{"compound": "C54 RuAl2", "method": "r2SCAN meta-GGA", "mean Bader charge on ruthenium atoms [e]": -3.52, "mean Bader charge on aluminum atoms [e]": 1.76}
{"compound": "6H-perovskite Ba3LuRu2O9", "method": "r2SCAN meta-GGA", "ratio of bulk modulus to shear modulus": 2.15, "speed of sound (longitudinal) [km s⁻¹]": 5.49, "shear wave velocity [km s⁻¹]": 2.94, "mean sound velocity v_m [km s⁻¹]": 3.29, "Debye temperature [K]": 403, "minimum phonon thermal conductivity [W m-1 K-1]": 1.1}